crystal & system & method & isotropic ¹⁴N hyperfine coupling a [MHz] & axial ¹⁴N hyperfine coupling b (A∥ = a + 2b) [MHz] & quadrupole coupling eQVzz/h of ¹⁴N [MHz] & net spin on the atom (in its Voronoi cell) [electrons] \\
\hline
2H-AlN & Be–Sc complex (Be$_\text{Al}$–Sc$_\text{Al}$), charge 0, spin 1/2, about C1 symmetry, nucleus: N with 4 Al at 1.89 to 1.90 Å, 2.87 Å from the atom with the most spin & DD-PBE0 on HSE06 geometries & 3.81 & 2.57 & 0.17 & 0.044 \\